First-principles data

[PBEsol+D3] rhombohedral InAlN2 (R3m, rhombohedral), -0.8% (10-10) biaxial strain: ΔE vs. the undeformed cell = 1.537 meV/atom, mean in-plane stress σ∥ (positive = tensile) = -2.426 GPa
[optB88-vdW] B1 InN, -2.4% (110) biaxial strain: DOS within ~0.2 eV of EF = 0.058 states/eV per atom, ΔE vs. the undeformed cell = 16.30 meV/atom, mean in-plane stress σ∥ (positive = tensile) = -8.486 GPa